Computed values

Mg$_{8}$RuAg$_{2}$ [C2/m, monoclinic] by DFT (r2SCAN) → ε″ (interband, 0.5 eV) 81, ε″ (interband, 0.75 eV) 69, ε″ (interband, 1 eV) 48, ε″ (interband, 1.25 eV) 33, ε″ (interband, 1.5 eV) 26, ε″ (interband, 2 eV) 19